Task: estimate the harmonic transition-state theory on rev-vdW-DF2 result for Ti(C2H5)F3* dissociation to Ti(C2H4)F3* + H* on the (110) face of the γ phase of TiAl, Al-terminated (remark: this method missed its lab check on barriers; the barrier may be too low, as DFT didn't follow the whole path).
Answer: log10 of the forward rate constant in s⁻¹ (200 °C) 6.3, log10 of the forward rate constant in s⁻¹ (300 °C) 7.5, log10 of the forward rate constant in s⁻¹ (400 °C) 8.4 and log10 of the backward rate constant in s⁻¹ (300 °C, per site at unit coverages) 8.3

Task: estimate the r²SCAN result for an O atom (bonded to 3 Ga; 3.55 Å from the defect) at interstitial H (charge -1; as a hydroxyl; nearest metals Ga at 2.5 Å, Ga at 2.5 Å, Ga at 2.7 Å, Ga at 3.0 Å and Ga at 3.1 Å) in amorphous ternary oxide containing indium and gallium in a mole ratio of 1 to 5 (remark: not checked against measurements; a learned potential made the glass; metals trap two of the electrons, and in HSE06 such forms are almost never as stable as charge +1; includes a lasting rearrangement of the glass; without the cell's charged background, about 0.2 eV higher per unit of positive charge; with the core hole its sign may differ).
Answer: initial-state O 1s binding-energy shift (relative to its element's mean in the defect-free film) 1.04 eV and initial-state O 1s binding-energy shift (relative to the same atom without the defect) -0.09 eV

Q: What does TASK give for interstitial hydrogen near the interface of a HfO2/SiO2 stack on Si0.75Ge0.25(001) strained to the Si lattice (0.4 Å from interface 4 on the Si0.75Ge0.25 side, bottom Si0.75Ge0.25(001) surface in contact with SiO2, bound to 2 Si in the +1 charge state and 1 Si in the -1 state) (remark: one site in one model; one charge is only metastable; its depth differs with its charge; the same calculation in HSE06 missed its lab check)?
A: The transition level above valence band of Si0.75Ge0.25 (+1/-1) is -0.31 eV and the transition level above valence band of Si0.75Ge0.25 (0/-1) is -1.26 eV.

Q: What does PBEsol give for diffusion of the As_N-V_N complex in α-GaN (path: the lowest for long-range travel, charge +1) (remark: a rival form or path lies close; not checked against measurements)?
A: The lowest principal value of the saddle's elastic dipole less the ground state's orientation average (positive if it expands the crystal) is -2.7 eV, the middle principal value of the saddle's elastic dipole less the ground state's orientation average (positive if it expands the crystal) is 1.6 eV and the highest principal value of the saddle's elastic dipole less the ground state's orientation average (positive if it expands the crystal) is 16.1 eV.

Q: What does optB88-vdW//r2SCAN+rVV10 give for the reaction C2H3O2* + H2 → AcOH + H* at a full inhibitor layer of acetic acid (bound by AcOH → C2H3O2* + ½ H2; 6.7 per nm²) on clean Cu(111) (slab cell with a surface area of 1.48 nm²) (remark: r2SCAN+rVV10 missed its lab check on layers' densities and losses; other bonds change too)?
A: The reaction energy (from the separated reactants to the adsorbed products) is 0.20 eV, the reaction energy (from the separated reactants to the separated products) is 0.94 eV and the desorption energy of the gaseous product is 0.74 eV.

Q: What does r2SCAN with HSE06 band edges give for interstitial H in Si2ON2 (space group Cmc21) (remark: a lower state may be missing)?
A: The highest stable charge is 1 e and the lowest stable charge is -1 e.

Task: estimate the rev-vdW-DF2//r2SCAN+rVV10 result for the reaction O-H* + Hf(OtBu)4 → O-Hf(OtBu)3* + tBuOH (Hf(OtBu)4 = tetrakis(tert-butoxo)hafnium) at a full inhibitor layer of trimethoxy(propyl)silane (bound by Si(nPr)(OMe)3 + H* → SiC5H13O2* + CH4O; 2.5 per nm²) on a-HfO2 (6.7 OH/nm²) (slab cell with a surface area of 1.19 nm²) (remark: not checked against measurements; crowded by its periodic images; from a constrained structure, not a true saddle; one patch of a glass that a learned potential made).
Answer: activation barrier (from the adsorbed state) 4.83 eV

Task: estimate the a collision-limit estimate on ωB97M-V//PBE0-D3(BJ) result for the gas-phase reaction ZnEt2(NHMe2) → ZnEt2 + HNMe2 (remark: not checked against measurements; at the collision or kT/h limit).
Answer: log10 of an upper bound on the high-pressure rate constant in s⁻¹ (200 °C) 13.0

Q: What does TASK on r2SCAN geometries give for hafnium-doped SnO2 (space group P42/mnm) with 4.17% of the tin substituted (1.1×10²¹ dopant atoms/cm³) (periodic dopants in charge state q = 0, undoped lattice parameters from r2SCAN, w/o SOC) (remark: not checked against measurements)?
A: The shift of the valence band edge on doping (aligned at the host's cores) is -0.001 eV, the spectral weight kept by the valence band edge is 100 %, the share of the valence band edge on Hf is 0.0 %, the shift of the conduction band edge on doping (aligned at the host's cores) is 0.160 eV, the spectral weight kept by the conduction band edge is 96 % and the share of the conduction band edge on Hf is 0.8 %.

Q: What does r2SCAN+rVV10 give for a C atom (bonded to 2 H, C and Al; one of 3 alike) of intact adsorbed AlEt3 on a-SiO2 (4.1 OH/nm²) (adsorbed at an areal density of 0.69/nm²) (remark: one small patch, and a learned potential made the glass; the surface is metastable, as it has a lower form; at best metastable, as a reacted form is lower)?
A: The bond length C-H is 1.10 Å, the bond length C-C is 1.54 Å, the bond length C-Al is 1.98 Å and the height above the adsorbate-free surface's top heavy atom is 0.5 Å.

Q: What does DD-PBE0 on HSE06 geometries give for a Pt–C defect pair (Pt_Si–C_i) in Si-I (charge +1, spin 1/2, about Cs symmetry, nucleus: Pt with 5 Si at 2.40 to 2.68 Å, part of the defect, 3.6 Å from the atom with the most spin) (remark: transition-metal guests' couplings missed their lab check)?
A: The isotropic ¹⁹⁵Pt hyperfine coupling a is -7.26 MHz and the axial ¹⁹⁵Pt hyperfine coupling b (A∥ = a + 2b) is 16.0 MHz.

Q: What does r²SCAN give for a N interstitial in wurtzite ZnO (in the energetically most favorable arrangement on its migration route) (remark: a rival form or path lies close; the supercell may bias an open shell's anisotropy; not checked against measurements)?
A: The lowest principal value of the elastic dipole (positive if it expands the crystal) (charge +1, Fermi level at the valence band top) is 12.6 eV, the middle principal value of the elastic dipole (positive if it expands the crystal) (charge +1, Fermi level at the valence band top) is 13.0 eV and the highest principal value of the elastic dipole (positive if it expands the crystal) (charge +1, Fermi level at the valence band top) is 15.7 eV.

Q: What does rev-vdW-DF2 give for the band of the skeletal bend at CH bonded to two C and Hf (the lower in wavenumber of 2 such; one mode per cell) at the reacting site after the step O-H* + Hf(MeCp)2Me(OMe) → O-Hf(MeCp)2(OMe)* + CH4 on hydroxylated α-Al2O3(0001), with 15.3 bridging OH per nm² (1.4 nm² cell) (remark: such values missed their lab check in r2SCAN+rVV10; the product may have lower forms)?
A: The harmonic wavenumber is 599 cm-1.

Task: estimate the HSE06 on r2SCAN geometries result for beryllium on a cadmium site at an I2-type (0001) stacking fault in CdS (space group P63mc) (defect charge of 0) (remark: not checked against measurements).
Answer: segregation energy (on the site nearest the fault plane, negative if bound) -0.003 eV and segregation energy (on the lowest site near the fault, negative if bound) -0.014 eV

Task: estimate the rev-vdW-DF2 with HSE06 band edges result for a Mg interstitial in cubic GaP (Δμi = 0 for all elements, relative to the elemental phases) (remark: a lower state may be missing; not checked against measurements).
Answer: formation energy with Fermi level in mid gap 2.04 eV and most stable charge with Fermi level in mid gap 2 e

Q: What does LAK ΔSCF on r2SCAN geometries give for an In atom (neighbours O at 2.10, 2.12, 2.28, 2.32 and 2.34 Å; H at 1.82 Å; nearest metal In at 3.15 Å; 1.81 Å from the defect) at an O vacancy holding one H (charge -1; as H on metal; the missing O was bonded to 3 In and 1 Ga; nearest metals In at 1.8 Å, In at 2.4 Å, Ga at 2.6 Å, In at 3.5 Å and In at 3.6 Å) in amorphous In-Ga-Zn oxide (In:Ga:Zn = 2:1:1) (remark: not checked against measurements; a learned potential made the glass; it may ionize in a larger cell; metals trap two of the electrons, and in HSE06 such forms are almost never as stable as charge +1; includes a lasting rearrangement of the glass; without the cell's charged background, about 0.2 eV higher per unit of positive charge)?
A: The core-level In 3d binding-energy shift (relative to its element's mean in the defect-free film) is -0.33 eV.

Q: What does r²SCAN give for an isolated 1.71 nm thick (100) slab of Rh (space group Fm-3m) (9 monolayers, 300 K, transport along [011], projected onto atomic spheres)?
A: The share of the ballistic conductance (layer 1 from the top) is 12.4 %, the share of the ballistic conductance (layer 2 from the top) is 11.8 %, the share of the ballistic conductance (layer 3 from the top) is 10.0 %, the share of the ballistic conductance (layer 4 from the top) is 10.6 % and the share of the ballistic conductance (layer 5 from the top) is 10.4 %.

Q: What does RPBE give for tetragonal YC2 (space group I4/mmm) (remark: not checked against measurements)?
A: The Fermi surface area summed over both spins is 28.4 Å⁻², the mean Fermi velocity is 9.93 ×10⁵ m/s and the density of states at the Fermi level is 0.267 states/(eV atom).

Task: estimate the r2SCAN with semicore states result for an O atom (bonded to 2 In and 1 Ga at 1.84 to 2.26 Å) in amorphous mixed oxide of indium, gallium and zinc in the atomic proportions 2:2:1 (no defects, quench #3) (remark: such values missed their lab check; a learned potential made the glass).
Answer: quadrupole coupling C_Q of ¹⁷O 4.62 MHz

Task: estimate the r2SCAN+rVV10 result for the reaction MoCl5 → MoCl4* + Cl* at a full inhibitor layer of acetic acid (bound by AcOH → C2H3O* + O* + ½ H2; 3.9 per nm²) on clean Mo(110) (slab cell with a surface area of 1.54 nm²) (remark: not checked against measurements; from a constrained structure, not a true saddle).
Answer: transition-state energy (relative to the separated reactants) -2.64 eV

Task: estimate the PBEsol on r2SCAN+rVV10 geometries result for carbon substituting for nitrogen at the 180-degree domain wall on (21-30) in wurtzite AlN (+4% biaxial basal-plane strain, IDB* whose step shifts kinks spaced 2½ cells apart, defect in charge state -1, 83 Å² of boundary per defect) (remark: not checked against measurements; uncorrected for its images' field, which can attract the wall).
Answer: barrier for the wall to step through the defect (easier direction) 0.433 eV, barrier for the wall to step through the defect (harder direction) 0.434 eV, highest overall climb for the wall to pass the defect (easier direction) 0.649 eV and highest overall climb for the wall to pass the defect (harder direction) 0.659 eV

Q: What does HSE06 on r2SCAN geometries give for an extra K atom in amorphous ZrSiO4 (charge +1, mean over cells) (remark: not checked against measurements; a learned potential made the glass)?
A: The barrier to migrate 10 Å from its lowest site is 2.98 eV.

Q: What does ωB97M-V//ωB97X-D3(BJ) give for gaseous InMe(NMe2) (name: (dimethylamido)(methyl)indium)?
A: The In 5s share of the extra electron's orbital in the relaxed anion is 35 %, the In 5p share of the extra electron's orbital in the relaxed anion is 32 %, the C 2p share of the extra electron's orbital in the relaxed anion is 19 %, the share of the extra electron's orbital in the relaxed anion that lies outside the free atoms' occupied shells is 5 % and the root-mean-square radius of the extra electron's orbital in the relaxed anion is 2.2 Å.

Task: estimate the r2SCAN-D4//ωB97X-D3(BJ) result for the insertion reaction TiF4 + SiH2 → Ti(SiH2F)F3 in the gas phase (remark: the same calculation in ωB97M-V missed its lab check on transition metals' reaction enthalpies).
Answer: reaction enthalpy at 298 K -157.0 kJ/mol

Q: What does r2SCAN+rVV10 give for one H2O molecule in amorphous carbon-doped silicon oxide (SiCOH) with a methyl/Si molar ratio of unity (represented by Si22C22O33H66) (in one cell's bottleneck (nearest atom of the empty glass 1.9 Å from its center), at the TS, where the tightest contact is H···H at 1.97 Å) (remark: the glass is a bond-switching model; a lower path may be missing)?
A: The harmonic wavenumber of the guest with the glass held still (7th highest mode) is 160 cm-1 and the harmonic wavenumber of the guest with the glass held still (8th highest mode) is 120 cm-1.

Task: estimate the r2SCAN + Kubo-Greenwood on PBEsol geometries result for Al randomly substituted for Mo in Mo3Al (space group Pm-3n) (8% of Mo sites, equivalent to 6.2 per 100 total lattice sites, no thermal vibrations, isotropic average) (remark: not checked against measurements).
Answer: residual resistivity 129 μΩ cm and residual resistivity per defect concentration 21 μΩ cm per % of sites

Task: estimate the rev-vdW-DF2 result for the dissociation of adsorbed CH2CHO into adsorbed CH2CO and H on Ir(111).
Answer: C-H distance in the transition state (breaking bond) 1.41 Å, magnitude of the transition state's imaginary frequency (rigid slab) 531 cm-1, net Bader charge on the adsorbate in the transition state -0.36 e and zero-point correction to the forward barrier -0.11 eV

Q: What does ωB97X-D3(BJ) give for gaseous WCl5(OMe2)⁺ (singlet, cation of: pentachloro(dimethyl ether)tungsten)?
A: The largest Cl-W-O angle is 179 degrees.

Q: What does ωB97M-V//ωB97X-D3(BJ) give for the gas-phase dissociation MoOCl(NEt2)⁻ → MoO(NEt2) + Cl⁻ (remark: not checked against measurements)?
A: The dissociation energy at 0 K is 2.31 eV.

Task: estimate the DD-PBE0 + transition-state theory with r2SCAN prefactors result for oxygen vacancy in amorphous indium–gallium–zinc oxide (In:Ga:Zn atomic ratio 1:4:1) (realization no. 2 of the 174-atom cell) (remark: a learned potential made the glass; not checked against measurements).
Answer: log10 of the defect's diffusivity in cm²/s (at 100 °C, Fermi level at the conduction band minimum, with trapping at charge 0) -32.7, log10 of the defect's diffusivity in cm²/s (at 200 °C, Fermi level at the conduction band minimum, with trapping at charge 0) -25.8, log10 of the defect's diffusivity in cm²/s (at 300 °C, Fermi level at the conduction band minimum, with trapping at charge 0) -21.5 and log10 of the defect's diffusivity in cm²/s (at 400 °C, Fermi level at the conduction band minimum, with trapping at charge 0) -18.4

Task: estimate the ωB97X-D3(BJ) result for the gas-phase reaction Ru(C2H5)Cp(CO) + C6H5OH → RuH(OC6H5)(C2H5)Cp(CO) (second reactant: a molecular model of a phenolic hydroxyl; surface modeled: an oxidised carbon mask, or a resist).
Answer: Hirshfeld charge on the Ru in the first reactant 0.29 e, H-O distance (reacting bond in the second reactant) 0.96 Å and H-O Mayer bond order (reacting bond in the second reactant) 0.96

Task: estimate the r2SCAN+rVV10 result for monoclinic ZrO2 (P21/c) with La on 6.25% of its metal sites, 1.56% of its O sites vacant as charge compensation and an extra 1.56% vacant without it (no applied stress, one SQS realization with cell contents Zr30La2O62).
Answer: density 5.864 g/cm³